Calculated properties

r2SCAN run on Ni3Ru2Al6 (No. 71) finished: shear modulus μ = 107 GPa, E-modulus = 265 GPa